Simulation summary

r²SCAN gives Zn4NbTi [#47] an average Bader charge of Ti of 1.21 e, an average Bader charge of Nb of 0.85 e and an average Bader charge of Zn of -0.52 e.